With DD-RSH-CAM, we obtain for a Sb atom occupying a Si lattice site in FeSi-type RuSi a distance from the Sb atom to its nearest neighbour, Ru (charge +1) of 2.49 Å, a displacement of the Sb atom from the lattice site (charge +1) of 0.06 Å, a distance from the Sb atom to its nearest neighbour, Ru (charge 0) of 2.51 Å and a displacement of the Sb atom from the lattice site (charge 0) of 0.02 Å.
Calculations on gaseous CF4 (name: carbon tetrafluoride) with binary-encounter-Bethe (BEB) theory on Hartree-Fock orbitals with an ωB97M-V threshold (remark: not checked against measurements; its ionization threshold is unsure) yield an electron-impact ionization rate coefficient (Maxwellian electrons, kT = 2 eV) of 5.4e-18 m³/s, an electron-impact ionization rate coefficient (Maxwellian electrons, kT = 3 eV) of 1.2e-16 m³/s, an electron-impact ionization rate coefficient (Maxwellian electrons, kT = 5 eV) of 1.7e-15 m³/s and an electron-impact ionization rate coefficient (Maxwellian electrons, kT = 10 eV) of 1.7e-14 m³/s.
Calculations on an ordered monolayer of the phosphonic acid C10H6F17O3P (R-PO(OH)2 → RPO3H* + ½ H2, R = 1H,1H,2H,2H-perfluorodecyl) on Ta(110) (clean surface) (2.61 molecules per nm², 1 per cell) with optB88-vdW on rev-vdW-DF2 geometries (remark: this kind of calculation missed its lab check; such changes were mostly too negative; noisy by about 0.05 eV) yield a change in work function on coating of -0.96 eV.
With ωB97M-V//r2SCAN+rVV10, we obtain for the reaction Cl* + AsH3 → AsH2* + HCl on Si(100) (2×1) reconstructed surface with every dimer atom capped by one Cl (1.18 nm² cell) (remark: not checked against measurements) a reaction energy (from the separated reactants to the separated products) of 0.30 eV.
With r2SCAN, we obtain for rhombohedral (R3m) InGaZnO₄ in which 6.25% of the In is replaced by Zr ([Zr] = 7.7×10²⁰ cm⁻³) (crystal with Ga and Zn in separate layers, periodic array of neutral dopants, at the undoped r2SCAN lattice, no spin-orbit coupling) (remark: the same calculation in HSE06 missed its lab check) a calculated change in the band gap on doping (between the host-like band edges) of 0.039 eV.
Calculations on an In atom (neighbours O at 2.10, 2.13, 2.15, 2.15 and 2.23 Å; nearest metal Ga at 3.18 Å; 3.82 Å from the defect) at an O vacancy holding one H (charge 0; as H on metal; the missing O was bonded to 3 In and 1 Ga; nearest metals Ga at 1.8 Å, In at 2.2 Å, In at 2.4 Å, In at 2.8 Å and Ga at 3.0 Å) in a-In-Ga-O (cation ratio In:Ga = 1:2) with r2SCAN (remark: a learned potential made the glass; this form is never the stable one in HSE06) yield a net s spin on the atom (in its PAW sphere) of 0.003 electrons, a net p spin on the atom (in its PAW sphere) of 0.002 electrons and a net d spin on the atom (in its PAW sphere) of 0.001 electrons.
With RPBE//rev-vdW-DF2, we obtain for the reaction Ta((CH3)3CN)* → Ta(CH3C(CH2)(CH3)N)* + H* on N-terminated ε-TaN(10-11) an activation barrier from the adsorbed reactant of 0.49 eV.
Calculations on gas-phase dissociative attachment (e + Co(SiH₃)(CO) → SiH₃⁻ + Co(CO)) with r2SCAN-D4//ωB97X-D3(BJ) (remark: not checked against measurements) yield a thermochemical threshold energy at 0 K of 1.26 eV.
Calculations on solid Os(C7H8)(C6H8) (C7H8 has SMILES Cc1ccccc1, C6H8 has SMILES C1=CCCC=C1) (molecular crystal, space group P-1, 2 formula units per primitive cell, hypothetical packing copied from the Ru analogue) with rev-vdW-DF2 (remark: this method missed its lab check on differences between like compounds; melting and decomposition are ignored; this method overstates metal-organics' vapor pressures, on average over tenfold; this functional's sublimation energies depend on the pseudopotentials) yield a log10 of the vapor pressure in Pa (25 °C) of -0.9, a log10 of the vapor pressure in Pa (50 °C) of 0.5, a log10 of the vapor pressure in Pa (100 °C) of 2.6, a log10 of the vapor pressure in Pa (150 °C) of 4.2 and a sublimation temperature at a vapor pressure of 1 Torr of 361 K.
With rev-vdW-DF2, we obtain for SiHCl adsorbed on Si-terminated MnP-type RhSi(011) (axes b < a < c) a shortest bond from adsorbate Si to surface Rh of 2.33 Å, a Si-H bond length within the adsorbate of 1.50 Å and a Si-Cl bond length within the adsorbate of 2.10 Å.
Calculations on NH₃ adsorbed on fluorinated β-Ga₂O₃(010) with 2.9 terminal and 8.7 bridging F per nm² (coverage 0.73 per nm², intact) with rev-vdW-DF2//r2SCAN+rVV10 (remark: not checked against measurements; the surface is metastable, as it has a lower form; a bond of the surface opens) yield an adsorption energy (negative if bound) of -1.99 eV.
Calculations on an O atom (bonded to 1 In, 2 Ga and 1 Zn; 3.23 Å from the defect) at an O vacancy (charge +2; the missing O was bonded to 3 In and 1 Ga; nearest metals Ga at 2.1 Å, In at 2.3 Å, In at 2.4 Å, In at 2.5 Å and Zn at 3.1 Å) in amorphous InGaZnO4 with r2SCAN (remark: such values missed their lab check; a learned potential made the glass; includes a lasting rearrangement of the glass) yield a quadrupole coupling C_Q of ¹⁷O of 2.76 MHz and a field-gradient asymmetry η of 0.74.
Calculations on a metal with a share of the trapped electrons at an O vacancy holding one H (charge -1; with two electrons trapped on metals) in a-Ga-Zn-O (cation ratio Ga:Zn = 2:1) with r2SCAN (remark: such values missed their lab check; a learned potential made the glass; some sites include a lasting rearrangement of the glass; most sites are probably less stable than at charge +1) yield a size of the quadrupole coupling C_Q of ⁷¹Ga (mean over 11 sites where that is Ga) of 22.9 MHz, a size of the quadrupole coupling C_Q of ⁷¹Ga (lowest of 11 sites where that is Ga) of 11.5 MHz, a size of the quadrupole coupling C_Q of ⁷¹Ga (highest of 11 sites where that is Ga) of 32.2 MHz and a scatter (1σ) of the size of the quadrupole coupling C_Q of ⁷¹Ga (over 11 sites where that is Ga) of 6.6 MHz.
With r2SCAN, we obtain for the coherent twin boundary with (111) as the twin plane in GaP (#216) (a rotation twin, under 3% tensile strain along the plane's normal, counting the work against that constant stress) (remark: not checked against measurements) a fault energy of 14.2 mJ/m².
With PBEsol ΔSCF on HSE06 geometries, we obtain for a Zn atom (bonded to 4 O at 1.87 to 2.11 Å; 4.0 Å from the defect's centre; 1.3 Å into the amorphous HfO2 from the interface) at an O vacancy with added F (charge +1; 0.8 Å into the amorphous InGaZnO4 from the interface) in a stack of amorphous HfO₂ film on amorphous InGaZnO₄ (remark: atoms' shifts narrowly missed their lab check; one small model of the interface; includes a wider rearrangement of the stack; atoms move off their sites) a core-level Zn 2p binding-energy shift (relative to the same atom without the defect) of 0.26 eV, an initial-state part of the Zn 2p shift (relative to the same atom without the defect) of 0.42 eV and a final-state (screening) part of the Zn 2p shift (relative to the same atom without the defect) of -0.16 eV.
With r2SCAN ΔSCF on HSE06+D3(BJ) geometries, we obtain for an O atom (bonded to 4 Hf at 2.11 to 2.43 Å; 3.1 Å into the amorphous HfO2 from the interface) in a stack of amorphous HfO2 on monolayer WS2 (remark: atoms' shifts narrowly missed their lab check; one small model of the interface) a core-level O 1s binding-energy shift (relative to the mean line inside the amorphous HfO2) of 0.02 eV.